We ran r2SCAN with HSE06 band edges on Se on S's site in PtS (space group P42/m) (in the growth that favours it most) and found that its defect formation energy of the 0 charge state for EF at the valence band edge is 0.28 eV.